Computed values

Within r²SCAN, MoTa₆N₇ (P3₁) is found to have a heat of formation of -1.21 eV atom⁻¹.